TiW3 in Fm-3m, dilute Mn solute
functional: DFT (r2SCAN)
remark: it replaces W
solution energy at the solubility limit: 0.34 eV
volume change: -1.8 Å³ per solute atom
magnetic moment of the solute atom: 3.1 μ_B

La3YO6 in Ia-3, neutral La vacancy, La-rich
functional: DFT (r2SCAN)
formation energy before geometry optimization: 14.78 eV
net moment change: 1 μ_B